MgNi5Ga4 [P4/mmm] / r²SCAN / λ_dip (reflectance): 610 nm / reflectivity at the dip: 41 %
WFe2 [Fd-3m] / r²SCAN / average partial charge on tungsten by Bader partitioning: 0.24 e / average partial charge on iron by Bader partitioning: -0.12 e
NaFeV2O7 [C2, #5] / r2SCAN+U shifted to the HSE06 gap / direct absorption onset at α = 1 μm⁻¹: 3.82 eV / calculated offset of the absorption onset above the band gap: 0.10 eV / direct absorption onset at α = 10 μm⁻¹: 4.00 eV / 589 nm absorption coefficient due to k-conserving transitions: 0.00 per μm / ideal solar cell efficiency for a 0.5 μm thick absorber with direct absorption only: 0.2 %
Tl2WBr6 [I4/m, #87] / r2SCAN+U+rVV10 / n-type DOS effective mass: 3.0 m₀ / effective density of states in the conduction band at 300 K: 1.3e+20 cm^-3 / separation between the lowest conduction band and the next one of the same spin: 1.08 eV / effective mass of holes: 2.0 m₀ / hole density-of-states effective mass: 3.1 m₀ / effective valence band density of states (300 K): 1.4e+20 cm^-3
La2Pt3AgZn4 [P-4m2] / r²SCAN / ωp: 4.22 eV / rms Fermi velocity ⟨v_F²⟩^(1/2): 4.96 ×10⁵ m/s / ρ0 × λ: 14.4 ×10⁻¹⁶ Ω m² / smallest principal plasma frequency: 3.39 eV / plasma frequency along the direction where it is highest: 4.58 eV / figure of merit ρλ along the optimal transport axis: 12.0 ×10⁻¹⁶ Ω m²
Li4ZrTiO6 [C2, #5] / r²SCAN / effective electron mass at 9° to the [101] direction: 1.9 m₀ / conduction-band effective mass along b: 1.9 m₀ / effective electron mass at 10° to the [10−1] direction: 3.4 m₀
Sc2Mg2Au3Zn [P-4m2, #115] / r²SCAN / elastic stiffness C11: 162 GPa / elastic stiffness C12: 46.1 GPa / elastic stiffness C13: 82.9 GPa / elastic stiffness C33: 127 GPa / elastic stiffness C44: 57.3 GPa / elastic stiffness C66: 20.2 GPa
Ag3WCl8 [C222, #21] / r2SCAN+U+rVV10 / effective valence band density of states (300 K): 1.7e+20 cm^-3 / energy offset ΔE to the next same-spin valence band: 0.40 eV / magnitude of the VBM offset between spin channels: 0.12 eV